First-principles data

Compound, Space group, System, Functional, Result
NiRh2InB, "P4/mmm, no. 123", -, DFT (r2SCAN), bulk modulus B0 205 GPa
FeCoSi, "P-3m1, no. 164", transition: Curie, "r2SCAN linear response, Monte Carlo", Curie temperature from linear response 1058 K
GaRuO4, Cmmm, -, DFT (r2SCAN), shear modulus of elasticity 89 GPa; Young's modulus of elasticity 232 GPa
Fe8Co2Si, "C2/m, no. 12", (401) surface plane, DFT (r2SCAN), work function Φ 4.6 eV